Calculated properties

Zr2NiP (space group P21/m), r2SCAN structure, axes b < a < c | LAK + Boltzmann transport with a constant mean free path (remark: not checked against measurements) | relative resistivity change in a transverse magnetic field (orbital effect, averaged over three axes, B times mean free path of 100 T nm) 1.6 % | relative resistivity change in a transverse magnetic field (orbital effect, averaged over three axes, B times mean free path of 1000 T nm) 43 % | longitudinal orbital magnetoresistance Δρ/ρ at Bℓ = 100 T nm, averaged over three axes 0.72 % | longitudinal orbital magnetoresistance Δρ/ρ at Bℓ = 1000 T nm, averaged over three axes 17 %
Pd2Ca3 (space group R-3, No. 148), r2SCAN structure | HSE06 + Boltzmann transport with a constant mean free path (remark: not checked against measurements) | relative resistivity change in a transverse magnetic field (orbital effect, averaged over three axes, B times mean free path of 100 T nm) 3.7 % | relative resistivity change in a transverse magnetic field (orbital effect, averaged over three axes, B times mean free path of 1000 T nm) 89 % | longitudinal orbital magnetoresistance Δρ/ρ at Bℓ = 100 T nm, averaged over three axes 2.2 % | longitudinal orbital magnetoresistance Δρ/ρ at Bℓ = 1000 T nm, averaged over three axes 46 %
CuScGe (space group P-62m, No. 189), r2SCAN structure | r²SCAN + Boltzmann transport with a constant mean free path (remark: not checked against measurements) | relative resistivity change in a transverse magnetic field (orbital effect, averaged over three axes, B times mean free path of 100 T nm) 1.1 % | relative resistivity change in a transverse magnetic field (orbital effect, averaged over three axes, B times mean free path of 1000 T nm) 61 % | longitudinal orbital magnetoresistance Δρ/ρ at Bℓ = 100 T nm, averaged over three axes 0.32 % | longitudinal orbital magnetoresistance Δρ/ρ at Bℓ = 1000 T nm, averaged over three axes 10 %
Cd2Ba3Sb4 (space group C2/m, No. 12), r2SCAN structure, axes b < c < a | HSE06 + Boltzmann transport with a constant mean free path (remark: not checked against measurements; without dispersion, so weakly bound layers or chains may lie too far apart; its Fermi surface is small, so slight doping could change this greatly; this method found a gap on its coarse mesh, which may be false) | relative resistivity change in a transverse magnetic field (orbital effect, averaged over three axes, B times mean free path of 100 T nm) 8.5 % | relative resistivity change in a transverse magnetic field (orbital effect, averaged over three axes, B times mean free path of 1000 T nm) 210 % | longitudinal orbital magnetoresistance Δρ/ρ at Bℓ = 100 T nm, averaged over three axes 4.8 % | longitudinal orbital magnetoresistance Δρ/ρ at Bℓ = 1000 T nm, averaged over three axes 48 %
magnesium (space group I4/mmm, No. 139), r2SCAN structure | r²SCAN + Boltzmann transport with a constant mean free path (remark: not checked against measurements; in the main functional it relaxed into a higher symmetry; the lattice has imaginary phonons at 295 K in one or more functionals) | relative resistivity change in a transverse magnetic field (orbital effect, averaged over three axes, B times mean free path of 100 T nm) 0.91 % | relative resistivity change in a transverse magnetic field (orbital effect, averaged over three axes, B times mean free path of 1000 T nm) 28 % | longitudinal orbital magnetoresistance Δρ/ρ at Bℓ = 100 T nm, averaged over three axes 0.53 % | longitudinal orbital magnetoresistance Δρ/ρ at Bℓ = 1000 T nm, averaged over three axes 17 %
PdZr2Sb3 (space group P-4m2, No. 115), r2SCAN structure | r²SCAN + spin-orbit coupling + Boltzmann transport with a constant mean free path (remark: not checked against measurements) | relative resistivity change in a transverse magnetic field (orbital effect, averaged over three axes, B times mean free path of 100 T nm) 2.9 % | relative resistivity change in a transverse magnetic field (orbital effect, averaged over three axes, B times mean free path of 1000 T nm) 82 % | longitudinal orbital magnetoresistance Δρ/ρ at Bℓ = 100 T nm, averaged over three axes 1.0 % | longitudinal orbital magnetoresistance Δρ/ρ at Bℓ = 1000 T nm, averaged over three axes 11 %
Sn2Al2Sr3 (space group Immm, No. 71), r2SCAN structure, axes a < b < c | HSE06 + Boltzmann transport with a constant mean free path (remark: not checked against measurements) | relative resistivity change in a transverse magnetic field (orbital effect, averaged over three axes, B times mean free path of 100 T nm) 0.69 % | relative resistivity change in a transverse magnetic field (orbital effect, averaged over three axes, B times mean free path of 1000 T nm) 35 % | longitudinal orbital magnetoresistance Δρ/ρ at Bℓ = 100 T nm, averaged over three axes 0.29 % | longitudinal orbital magnetoresistance Δρ/ρ at Bℓ = 1000 T nm, averaged over three axes 11 %
Ga3Rh (space group P42/mnm, No. 136), r2SCAN structure | PBEsol + Boltzmann transport with a constant mean free path (remark: not checked against measurements) | relative resistivity change in a transverse magnetic field (orbital effect, averaged over three axes, B times mean free path of 100 T nm) 2.3 % | relative resistivity change in a transverse magnetic field (orbital effect, averaged over three axes, B times mean free path of 1000 T nm) 88 % | longitudinal orbital magnetoresistance Δρ/ρ at Bℓ = 100 T nm, averaged over three axes 0.94 % | longitudinal orbital magnetoresistance Δρ/ρ at Bℓ = 1000 T nm, averaged over three axes 22 %
Hg2AsF6 (space group C2/m, No. 12), r2SCAN structure, axes a < c < b | HSE06 + Boltzmann transport with a constant mean free path (remark: not checked against measurements; without dispersion, so weakly bound layers or chains may lie too far apart) | relative resistivity change in a transverse magnetic field (orbital effect, averaged over three axes, B times mean free path of 100 T nm) 0.22 % | relative resistivity change in a transverse magnetic field (orbital effect, averaged over three axes, B times mean free path of 1000 T nm) 22 % | longitudinal orbital magnetoresistance Δρ/ρ at Bℓ = 100 T nm, averaged over three axes 0.006 % | longitudinal orbital magnetoresistance Δρ/ρ at Bℓ = 1000 T nm, averaged over three axes 0.38 %
Cd4Cu7As (space group Pnnm, No. 58), r2SCAN structure, axes c < a < b | LAK + Boltzmann transport with a constant mean free path (remark: not checked against measurements) | relative resistivity change in a transverse magnetic field (orbital effect, averaged over three axes, B times mean free path of 100 T nm) 5.8 % | relative resistivity change in a transverse magnetic field (orbital effect, averaged over three axes, B times mean free path of 1000 T nm) 110 % | longitudinal orbital magnetoresistance Δρ/ρ at Bℓ = 100 T nm, averaged over three axes 2.9 % | longitudinal orbital magnetoresistance Δρ/ρ at Bℓ = 1000 T nm, averaged over three axes 38 %
BaNiSn3 (space group I4mm), r2SCAN structure | r²SCAN + Boltzmann transport with a constant mean free path (remark: not checked against measurements) | relative resistivity change in a transverse magnetic field (orbital effect, averaged over three axes, B times mean free path of 100 T nm) 2.3 % | relative resistivity change in a transverse magnetic field (orbital effect, averaged over three axes, B times mean free path of 1000 T nm) 51 % | longitudinal orbital magnetoresistance Δρ/ρ at Bℓ = 100 T nm, averaged over three axes 1.5 % | longitudinal orbital magnetoresistance Δρ/ρ at Bℓ = 1000 T nm, averaged over three axes 22 %
Cd2Ba (space group Imma, No. 74), r2SCAN structure, axes a < b < c | LAK + Boltzmann transport with a constant mean free path (remark: not checked against measurements) | relative resistivity change in a transverse magnetic field (orbital effect, averaged over three axes, B times mean free path of 100 T nm) 4.5 % | relative resistivity change in a transverse magnetic field (orbital effect, averaged over three axes, B times mean free path of 1000 T nm) 88 % | longitudinal orbital magnetoresistance Δρ/ρ at Bℓ = 100 T nm, averaged over three axes 2.3 % | longitudinal orbital magnetoresistance Δρ/ρ at Bℓ = 1000 T nm, averaged over three axes 28 %
Ni3Sn-type Ni3Zr, r2SCAN structure | LAK + Boltzmann transport with a constant mean free path (remark: not checked against measurements) | relative resistivity change in a transverse magnetic field (orbital effect, averaged over three axes, B times mean free path of 100 T nm) 1.8 % | relative resistivity change in a transverse magnetic field (orbital effect, averaged over three axes, B times mean free path of 1000 T nm) 57 % | longitudinal orbital magnetoresistance Δρ/ρ at Bℓ = 100 T nm, averaged over three axes 0.60 % | longitudinal orbital magnetoresistance Δρ/ρ at Bℓ = 1000 T nm, averaged over three axes 13 %
Ga2InAu2 (space group P63/mmc, No. 194), r2SCAN structure | r²SCAN + spin-orbit coupling + Boltzmann transport with a constant mean free path (remark: not checked against measurements) | relative resistivity change in a transverse magnetic field (orbital effect, averaged over three axes, B times mean free path of 100 T nm) 2.4 % | relative resistivity change in a transverse magnetic field (orbital effect, averaged over three axes, B times mean free path of 1000 T nm) 64 % | longitudinal orbital magnetoresistance Δρ/ρ at Bℓ = 100 T nm, averaged over three axes 0.49 % | longitudinal orbital magnetoresistance Δρ/ρ at Bℓ = 1000 T nm, averaged over three axes 9.8 %
SrAl2H2 (space group P-3m1), r2SCAN structure | PBEsol + Boltzmann transport with a constant mean free path (remark: not checked against measurements) | relative resistivity change in a transverse magnetic field (orbital effect, averaged over three axes, B times mean free path of 100 T nm) 1.8 % | relative resistivity change in a transverse magnetic field (orbital effect, averaged over three axes, B times mean free path of 1000 T nm) 110 % | longitudinal orbital magnetoresistance Δρ/ρ at Bℓ = 100 T nm, averaged over three axes 0.55 % | longitudinal orbital magnetoresistance Δρ/ρ at Bℓ = 1000 T nm, averaged over three axes 20 %
RhTe (space group P63/mmc), r2SCAN structure | r²SCAN + Boltzmann transport with a constant mean free path (remark: not checked against measurements) | relative resistivity change in a transverse magnetic field (orbital effect, averaged over three axes, B times mean free path of 100 T nm) 1.6 % | relative resistivity change in a transverse magnetic field (orbital effect, averaged over three axes, B times mean free path of 1000 T nm) 33 % | longitudinal orbital magnetoresistance Δρ/ρ at Bℓ = 100 T nm, averaged over three axes 0.65 % | longitudinal orbital magnetoresistance Δρ/ρ at Bℓ = 1000 T nm, averaged over three axes 12 %